Simulation summary

We ran r2SCAN+rVV10 on amorphous antimony-selenium-sulfur (18 at.% Sb, 53 at.% Se and 29 at.% S) (remark: a learned potential made the glass) and found that its isochoric specific heat capacity from harmonic phonons at 100 K is 0.233 J/g·K, its isochoric specific heat capacity from harmonic phonons at 150 K is 0.277 J/g·K, its isochoric specific heat capacity from harmonic phonons at 200 K is 0.300 J/g·K, its isochoric specific heat capacity from harmonic phonons at 250 K is 0.313 J/g·K, its isochoric specific heat capacity from harmonic phonons at 300 K is 0.321 J/g·K and its isochoric specific heat capacity from harmonic phonons at 400 K is 0.329 J/g·K.